Calculated properties

ferroelectric orthorhombic HfO2, La-N pair (La_Hf–N_O), lowest-energy configuration for each charge state
functional: hybrid DFT (HSE06)
remark: the supercell may bias an open shell's anisotropy; a charge isn't stable at this strain; not checked against measurements
ΔE_form (-2% biaxial strain, (001) plane, q = +1, EF at VBM): 514 meV

S at the Σ11 (113)[1-10] symmetric tilt grain boundary in fcc Au, one solute atom per 0.71 nm²
functional: RPBE
remark: the same calculation in r2SCAN missed its lab check
segregation energy at the most stable site, relative to a substitutional site in bulk Au (negative = favorable segregation): -0.27 eV

a free-standing (100) film of 6 cation layers cut from non-polar orthorhombic (Pbcn) ZrO2, indexed on a 5.0 × 5.6 × 5.2 Å cell, with 1 HF taken up on each face per 29 Å² cell
functional: one-shot HSE06 on r2SCAN+rVV10 orbitals and geometries
remark: not checked against measurements; the Pbcn crystal isn't quite a minimum
E_surf (mean of both faces, relative to the crystal and free HF at 0 K): 0.58 J/m²
energy with respect to the bulk monoclinic (P21/c) phase and isolated HF at 0 K: 283.4 meV per cation

amorphous SiO2 with one OH group per six Si atoms (Si36O75H6 model), reaction Si-OH + CH3OH → Si-OCH3 + H2O of one molecule with one Si-OH bond, at one 1.61 Å bond selected for a low transition-state energy, attacked Si coordinated by 4 O, leaving O by 1 H and 1 Si, Si–O–H angle 121°
functional: transition-state theory on r2SCAN+rVV10
remark: not checked against measurements; the glass is a bond-switching model; may be several orders of magnitude too high; the highest of 2 saddles; includes a lasting rearrangement of the glass; no tunnelling or back reaction
log₁₀ k_eff (effective rate per bond in s⁻¹, equilibrium with 1 bar gas, 25 °C): -7.4

an As dangling bond (backed by two Ga and one In) with added OH near the interface of Al2O3 on In0.5Ga0.5As(110), 0.6 Å into the In0.5Ga0.5As from interface 1, the upper (110) face of In0.5Ga0.5As against Al2O3
functional: HISS
remark: one site in one model; the defect moves or rebonds away from this site; the site was built around H, so may be tight; a lower structure may be missing; the passivant also bonds to other atoms; a nearby site is lower; a lower state of another sort isn't counted; not checked against measurements
energy released on binding a free OH radical (positive if bound), charge 0 throughout: 3.06 eV

MgO, Cu substituting for Mg, in the q = -1 charge state
functional: r2SCAN + T-matrix
remark: not checked against measurements; the defect's scattering is probably a little low; a charged defect's resonance can depend on the cell's size
lowest phonon resonance frequency (sharp or broad resonance) in the scattering phase shifts: 3.2 THz

surface reaction CH3OH* → CH2OH* + H* over Rh(111) in the presence of 1.9 adsorbed acac groups per nm², 1.57 nm² cell, acac: acetylacetonate
functional: optB88-vdW//rev-vdW-DF2
remark: the same calculation in rev-vdW-DF2 missed its lab check on clean surfaces' barriers; the barrier may be too high, as the path starts above the reactants' lowest state
forward barrier Ea,fwd, referenced to the adsorbed reactant: 0.87 eV
reverse reaction barrier with respect to separately adsorbed products: 0.54 eV

bare (111)-oriented iridium surface, ordered monolayer of the carboxylic acid C7H5F9O2 (R-COOH → RCOO* + ½ H2, R = 1H,1H,2H,2H-perfluorohexyl), packing density 2.62 molecules/nm², 1 per supercell
functional: BEEF-vdW on rev-vdW-DF2 geometries
remark: this kind of calculation missed its lab check; such changes were mostly too negative
coating-induced work function change: -1.09 eV

a single S adatom on Hf(0001)
functional: transition-state theory on r2SCAN+rVV10 with PBEsol's prefactor
remark: this method missed its lab check on barriers; the slab's magnetism may be an artefact
hop frequency per pathway in the easiest direction at 25 °C: 3.4e+07 s⁻¹
hop frequency per pathway in the easiest direction at 100 °C: 3.5e+08 s⁻¹
hop frequency per pathway in the easiest direction at 250 °C: 5e+09 s⁻¹
hop frequency per pathway in the easiest direction at 400 °C: 2.2e+10 s⁻¹

solid Nd(ptac)3(bipy), crystalline molecular solid, P-1 symmetry, primitive-cell Z = 2
functional: r2SCAN+rVV10//rev-vdW-DF2
remark: the same calculation in rev-vdW-DF2 missed its lab check on differences between like compounds
E_sub (no ZPE or thermal corrections): 230.7 kJ/mol
enthalpy of sublimation at 298 K, estimated as the static sublimation energy minus 2RT: 225.8 kJ/mol

aqueous oxidation of the Si-Si bond of SiH-Si at a corner of a ten-atom cage cut from silicon and capped with H, as on a (111) face (a cluster model of silicon) by H2SO5, 3 additional explicit water molecules, 1 M preassociated etchant, single-step oxidation
functional: ωB97M-V/C-PCM//B3LYP-D4
remark: this method missed its lab check
free energy of activation ΔG_act (25 °C, max. rise from reactants or any prior minimum): 160.7 kJ/mol
base-10 logarithm of the per-bond Eyring rate in s⁻¹ at 25 °C and a pre-associated etchant concentration of 1 mol L⁻¹: -15.4

wurtzite AlN in P63mc, Hf on Al's site next to a vacancy of Al, charge +1, spin 3/2, about Cs symmetry, nucleus: N with 3 Al at 1.87 to 1.89 Å, with the most spin, mean of 2 alike
functional: r2SCAN on HSE06 geometries
remark: the ground state is unsure
CQ(¹⁴N): 5.39 MHz
spin-up minus spin-down electron count in the atom's Voronoi cell: 0.810 electrons

bare (100) surface of TiN, ordered monolayer of the alcohol C12H26O (R-OH → RO* + ½ H2, R = dodecyl), packing density 4.48 molecules/nm², 2 per supercell
functional: rev-vdW-DF2
number of gauche defects in the tails: 0 per cell
average number of bonds to the surface: 1 per molecule
average distance from the adsorbate's O to the surface Ti atoms it is bonded to: 1.83 Å

transition state 4 for H2PO4⁻-mediated Si-N bond scission in Si(NH2)F2-N(SiH3)2, a cluster model of SiN_x, in aqueous solution, 3 further explicit waters, etchant at 1 mol/L, associative path; at this point: H transfer
functional: B3LYP-D4/C-PCM
Si-N bond distance (bond to the leaving group): 1.812 Å
magnitude of the imaginary vibrational frequency: 697 cm⁻¹

N(CH3)2-precovered (3.7 nm⁻²), Si-terminated Mo3Si(110) with adsorbed SiH3, supercell area of 1.35 nm²
functional: rev-vdW-DF2
remark: the layer rearranges into a higher form than its reference, and a lower one may exist; the search may have missed a lower arrangement of the layer
nearest surface Mo distance from adsorbate Si: 2.55 Å
minimum Si-Si bond length between adsorbate and surface: 2.74 Å
nearest surface Mo distance from adsorbate H: 1.85 Å
longest Si–H bond in the adsorbed species: 1.67 Å

gaseous BCpMe2, name: (cyclopentadienyl)dimethylborane
functional: binary-encounter-Bethe (BEB) theory on Hartree-Fock orbitals with an ωB97M-V threshold
remark: not checked against measurements
total cross section for ionization by electron impact at 10 eV: 0.369 Å²
total cross section for ionization by electron impact at 12 eV: 1.01 Å²
total cross section for ionization by electron impact at 15 eV: 2.56 Å²
total cross section for ionization by electron impact at 20 eV: 6.55 Å²
total cross section for ionization by electron impact at 30 eV: 12.6 Å²
total cross section for ionization by electron impact at 50 eV: 17.6 Å²

(N2)_i in a-GaZnO (Ga:Zn = 1:1), adjacent to a void, where the charge 0 state is an N2 molecule with one N bound to Zn (2.33 Å) and one bound to no metal, Fermi energy at the conduction band edge, relative to gaseous N2
functional: DFT (r2SCAN)
remark: a learned potential made the glass; not checked against measurements; without dispersion; one site in one model
E_f (q = 0): 0.77 eV

gas-phase dissociation BMe2(acac) → BMe(acac) + CH3, acac: acetylacetonato
functional: CCSD(T)//ωB97X-D3(BJ)
remark: not checked against measurements
bond cleavage energy at 0 K: 2.26 eV

wurtzite GaN with Ca on 8.33% of the cation sites and Si on 8.33% of the cation sites, (0001) film at +2% biaxial strain, one quasi-random Ga40Ca4Si4N48 cell, uniform polarization reversal through the layered hexagonal structure
functional: r2SCAN+rVV10
average anion displacement relative to the cations: 1.214 Å
effective charge per anion over the polarisation reversal path: -3.05 e

OZn, Ag-Sn pair (Ag_Zn–Sn_Zn), charge +2, spin 1/2, about C1 symmetry, nucleus: Sn with 5 O at 1.96 to 2.15 Å, part of the defect, 3.24 Å from the atom with the most spin
functional: r2SCAN on HSE06 geometries
remark: the isotropic part lacks core polarization
isotropic component of the tin-119 hyperfine tensor: 34.2 MHz
anisotropic ¹¹⁹Sn hyperfine coupling constant b (A∥ = a + 2b): 0.66 MHz

beta-N4Si3 in P6_3/m, Sc substituting for Si, charge 0, spin 1/2, about Cs symmetry, nucleus: Si with 4 N at 1.73 to 1.75 Å, 3.33 Å from the atom with the most spin, mean of 4 alike
functional: PBEsol on HSE06 geometries
remark: the isotropic part lacks core polarization
isotropic hyperfine constant a(²⁹Si): 4.22 MHz
b(²⁹Si) (A∥ = a + 2b): -0.34 MHz

a-In–Ga–Zn–O with cation ratio In:Ga:Zn = 2:1:1, Zn atom (bonded to 4 O; 2.71 Å from the defect) at interstitial H (charge -1; as a hydroxyl; nearest metals Ga at 2.4 Å, In at 2.5 Å, Ga at 2.7 Å, Zn at 2.7 Å and In at 2.7 Å)
functional: HSE06 on r2SCAN geometries
remark: such values missed their lab check; a learned potential made the glass; metals trap two of the electrons, and in HSE06 such forms are almost never as stable as charge +1; includes a lasting rearrangement of the glass
⁶⁷Zn quadrupolar coupling constant C_Q: -31.3 MHz

B diffusion along the Σ13 (31-40)[0001] symmetric tilt grain boundary in hcp Ru
functional: DFT (PBEsol)
remark: the same calculation in r2SCAN missed its lab check
energy difference between substitutional B and the most stable state of B there: 0.56 eV
relative energy of interstitial B, referenced to the most stable B state there: 0.00 eV

AsGa, vanadium substituting for Ga, charge -1, spin 3/2, about C3v symmetry, nucleus: As with 4 Ga at 2.44 to 2.45 Å, 6.31 Å from the atom with the most spin, mean of 3 alike
functional: PBEsol on HSE06 geometries
remark: the isotropic part lacks core polarization; in a test radical the isotropic part was over 25% off the all-electron value
A_iso(⁷⁵As): 33.9 MHz
⁷⁵As anisotropic HFCC (A∥ − A_iso)/2: 0.80 MHz